NbP (Cmcm)
functional: DFT-r2SCAN
density of states within about 0.2 eV of the Fermi level: 0.484 states/eV per atom
mean Fermi velocity: 4.780 10⁵ m/s

MoSi3C4 (Cm)
functional: optB88-vdW
density of states within about 0.2 eV of the Fermi level: 0.305 states/eV per atom

Y3ZnAl2 (P4/mmm), in the Sc3ZnAl2 lattice
functional: optPBE-vdW
density of states within about 0.2 eV of the Fermi level: 0.468 states/eV per atom

Mg4GaSn (P4/mmm)
functional: DFT-PBEsol
density of states within about 0.2 eV of the Fermi level: 0.350 states/eV per atom
shear modulus (Hill average): 27.15 GPa
Young's modulus (Hill average): 67.50 GPa
elastic constant C11: 80.00 GPa
elastic constant C12: 20.96 GPa
elastic constant C13: 29.01 GPa